- Ru$_{5}$Nb$_{3}$B$_{2}$ (P4/mbm): DFT (r2SCAN) temperature coefficient of resistivity at 300 K 0.35 % per K, electrical resistivity at 77 K 19 μΩ cm, resistivity of a 8 nm nanowire along the most favorable of the three axes at 300 K 74 μΩ cm, electronic mean free path λ at T = 300 K weighted by contribution to the current 5.8 nm, transport relaxation time τ$_{tr}$ (Drude model, 300 K) 6.5 fs, carrier thermal conductivity at 300 K according to the Wiedemann–Franz law 7.2 W/m-K
- ZnCa$_{2}$AsP (Cmc2$_{1}$): DFT (r2SCAN) maximum phonon wavenumber 331 cm^-1, highest long-wavelength LO phonon frequency ω$_{LO}$ 331 cm^-1, phonon band center 176 cm^-1, Debye temperature from the first moment of the phonon density of states 338 K, largest phonon DOS gap 0 cm^-1, zero-point energy correction 32.7 meV per atom
- Al$_{2}$BaSe$_{2}$S$_{2}$ (Cccm), 300 K: r2SCAN+rVV10 κ$_{lat}$ 2.7 W/m-K, lattice thermal conductivity κ$_{l}$ in the absence of isotopic disorder 2.8 W/m-K, lattice thermal conductivity κ$_{L}$ for 100 nm grains 1.9 W/m-K, thermal diffusivity due to phonons 2.0 mm²/s, isochoric volumetric heat capacity 1.37 MJ/(m³ K), specific-heat-weighted anharmonic phonon linewidth in percent of frequency 1.7
- HfNF (P21/c), at 600 K: DFT (r2SCAN) 50% quantile of the κ$_{L}$-weighted phonon frequency distribution 117 cm^-1, 90% quantile of the κ$_{L}$-weighted phonon frequency distribution 612 cm^-1